near-interface N_O defect in a-Al2O3/In2O3(001) (bixbyite), 7.2 Å into the bixbyite In2O3 from interface 1
functional: HSE06
remark: one site in one model; includes a wider rearrangement of the stack; this method missed its lab check
ε(+3/+2) − E_VBM of bixbyite In2O3: 1.07 eV